diamond cubic Si in Fd-3m, C on Si's site next to Sn on Si's site, charge 0, C3v symmetry, atom: the defect's C, with 3 Si and 1 Sn as neighbours
functional: DFT-r2SCAN
Einstein frequency along the stiffest axis (all other atoms fixed): 585 cm⁻¹
Einstein wavenumber along the intermediate principal axis (all other atoms fixed): 581 cm⁻¹
lowest vibrational wavenumber from the single-atom partial Hessian (all other atoms frozen): 522 cm⁻¹